Q: What does HSE06 give for the point defect Li_i in indium aluminum nitride (InAl7N8) in #8 (ordered alloy) (remark: a lower state may be missing; this method missed its lab check)?
A: The upper limit of the stable charge-state range is 1 e and the minimum stable charge state is 0.00 e.

Q: What does HSE06 give for Na on In's site in In3AlAs4 in P-43m (an ordered alloy)?
A: The upper limit of the stable charge-state range is 0.00 e and the minimum stable charge state is -2 e.

Q: What does r²SCAN+rVV10 with HSE06 band edges give for the point defect Fe_Al in B3 AlSb (remark: this method missed its lab check)?
A: The upper limit of the stable charge-state range is 0.00 e.

Q: What does DD-RSH-CAM give for C on Ti's site in cubic SrTiO3 in Pm-3m (remark: the carriers may be the host's own; a charge may not be stable; a further charge may be stable)?
A: The upper limit of the stable charge-state range is 4 e.

Task: estimate the HSE06 result for the point defect Mo_i in anosovite-type Ta3N5 (remark: a lower state may be missing; a further charge may be stable; this method missed its lab check).
Answer: upper limit of the stable charge-state range 6 e and minimum stable charge state 0.00 e

Task: estimate the r²SCAN+rVV10 with HSE06 band edges result for the point defect F_Se in 2H-WSe2 (remark: this method missed its lab check).
Answer: upper limit of the stable charge-state range 1 e and minimum stable charge state -1 e

Task: estimate the dielectric-dependent range-separated hybrid r²SCAN result for hydrogen adatom on free-standing monolayer hexagonal BN.
Answer: largest stable q (signed) 1 e and lowest stable charge state -1 e

Q: What does r²SCAN with HSE06 band edges give for the point defect W_Zr in monoclinic ZrO2 in #14?
A: The upper limit of the stable charge-state range is 2 e.

Task: estimate the HSE06 result for the point defect P_O in B-Ta2O5 (8f Wyckoff site, 2 Ta neighbours, mean distance 1.92 Å) (remark: a lower state may be missing; not checked against measurements).
Answer: upper limit of the stable charge-state range 7 e and minimum stable charge state -1 e

Task: estimate the DD-RSH-CAM result for the point defect Ru_Si in zincblende GeSi (remark: a further charge may be stable; a charge may not be stable).
Answer: upper limit of the stable charge-state range 0.00 e and minimum stable charge state -1 e

Q: What does HSE06 give for the Sn adatom on free-standing monolayer SnS (puckered)?
A: The largest stable q (signed) is 2 e and the lowest stable charge state is -2 e.

Task: estimate the HSE06 result for the point defect Zn_Mo in 2H-MoS2 in #194 (remark: a further charge may be stable).
Answer: upper limit of the stable charge-state range 0.00 e